DFT results

| Compound | Symmetry | System | Method | ΔE_sub [eV] |
|---|---|---|---|---|
| IGZO | R3m, no. 160 | O-site N (N(O)) (next to 1 Ga and 3 In), 1 out of 16 | SevenNet-0+D3(BJ) (machine-learned potential) | 4.26 |